Fe2MgAs2 (P2/c) by DFT-r2SCAN -> largest atomic moment 3.05 μB, magnetisation 0.00 T, size of the spin polarisation at Fermi level 0.0 %, lead of parallel spins over the best other order -82 meV per magnetic atom
Tc4BaSb12 (Im-3) by DFT-r2SCAN -> largest atomic moment 0.97 μB, magnetisation 0.14 T, size of the spin polarisation at Fermi level 44 %, lead of parallel spins over the best other order 49 meV per magnetic atom
MnLiGe2O6 (C2/c) by r2SCAN+U -> largest atomic moment 3.34 μB, magnetisation 0.43 T, lead of parallel spins over the best other order 1 meV per magnetic atom
Mn2MoF7 (C2) by r2SCAN+U -> largest atomic moment 4.17 μB, magnetisation 0.00 T, lead of parallel spins over the best other order -30 meV per magnetic atom